Q: What does harmonic transition-state theory on rev-vdW-DF2 give for the elementary step *N2H4 → 2 *NH2 on Ru(0001) in the presence of 9.8 preadsorbed CO species per nm² (1.02 nm² cell) (remark: this method missed its lab check on clean surfaces' barriers)?
A: The log10(kf/s⁻¹) at 200 °C is 6.2, the log10(kf/s⁻¹) at 300 °C is 7.5, the log10(kf/s⁻¹) at 400 °C is 8.4 and the log10 of the site-normalized backward rate constant in s⁻¹ at unit coverages, 300 °C is -3.4.